Computed values

AlB2N3 (I-4m2, no. 119), under 6 GPa pressure
functional: r2SCAN
lattice parameter a: 2.695 Å
length of lattice vector c: 11.83 Å
mass per unit volume: 3.505 g cm⁻³
average nearest-neighbor distance: 1.638 Å
shortest bond length from N to its first coordination sphere: 1.602 Å
longest N–X distance (X = first-shell neighbor): 1.610 Å

Bi2S2Se (R-3m, no. 166), ε_[1-100] = +1.6%, uniaxial
functional: PET-OMat-S+D3(BJ) (machine-learned potential)
strain-induced change in total energy: 1.165 meV per atom
σ_uniaxial (tensile > 0): 0.886 GPa